Simulation summary

Formula & Symmetry & System & lab value & Method & Calculated minimum direct band gap [eV] \\
\hline
AlIn₃N₄ & P3m1, #156 & in the Ga₃AlN₄ lattice & - & HSE & 1.940 \\
LiBiO3 & R-3c & - & LiBiO3 (Pccn): band gap 1.63 eV & PBE0@PBE & 2.445 \\
InGaP2 & P3m1 & +2.4% biaxial strain in the (0001) plane & unstrained Ga0.5In0.5P (alloy, F-43m): band gap 1.9 eV (298 K, direct, random alloy (disordered Ga/In)) & HSE06@PBE & 1.125 \\
HfSi5C6 & P3m1 & - & - & GLLB-SC & 2.257 \\